Simulation summary

Task: estimate the HSE06 fit to orders result for K2NaCr3H12 (C2/c) (transition: Néel).
Answer: Curie-Weiss temperature by the fit to orders in HSE06 -507 K

Task: estimate the HSE06 fit to orders result for Fe6In7GaO21 (P63/m) (transition: Néel).
Answer: Curie-Weiss temperature by the fit to orders in HSE06 -846 K